Formula & System & Method & Remark & Result \\
\hline
hexagonal CW & under biaxial strain of -4.5% in the (0001) plane & PBE & - & density of states within about 0.2 eV of the Fermi energy 0.132 states/eV per atom; total energy per atom referenced to zero strain 129.6 meV atom⁻¹; mean in-plane stress σ$_{∥}$ (positive = tensile) -47.55 GPa \\
Bi$_{2}$CdS$_{6}$Sn & nanosheet & optB88-vdW & doubtful & IP 6.67 eV \\